According to rev-vdW-DF2, Co_3/α-MoO3(010) (clean surface) (adsorption only, no surface reaction) (remark: the same calculation in r2SCAN+rVV10 missed its lab check; may include a change of the surface itself; an atom lies within the surface) has an energy of the heaped or upright form less the flat-lying form of 0.15 eV.
According to optB86b-vdW on r2SCAN geometries, migration of the Mg interstitial in tetragonal TiTaN2 in No. 141 (ordered phase of the alloy) (remark: not checked against measurements; a lower, disordered structure isn't counted) has a migration barrier (along [010]) of 1.33 eV, a migration barrier (in all three dimensions) of 1.39 eV, a solution energy at the highest saddle (against bulk Mg) of 9.12 eV, an energy of the true interstitial above the lowest form, where it takes a host atom's site of 0.81 eV and a migration barrier as a true interstitial, never resting on a host atom's site of 0.58 eV.
According to r2SCAN ΔSCF on HSE06 geometries, an O atom (bonded to 3 Al at 1.79 to 1.89 Å; 7.6 Å from the defect's centre; 2.8 Å into the amorphous Al2O3 from the interface) at interstitial H (charge -1; 2.3 Å into the amorphous HfO2 from the interface) in a stack of amorphous HfO2 on amorphous Al2O3 (remark: atoms' shifts narrowly missed their lab check; one small model of the interface) has a core-level O 1s binding-energy shift (relative to the same atom without the defect) of -0.12 eV.
According to r2SCAN+rVV10, the etch step (*Si)SiI3 + HF(g) → *SiH + SiI3F(g) (HF breaking the last Si-Si back bond) on (111) surface of silicon with every outermost atom terminated by a single hydrogen atom (1.15 nm² surface cell) (remark: this method missed its lab check on barriers; a lower path may exist) has an activation barrier (from the adsorbed state) of 1.96 eV, a transition-state energy (relative to the separated reactants) of 1.71 eV and a reverse barrier (from the adsorbed products) of 2.97 eV.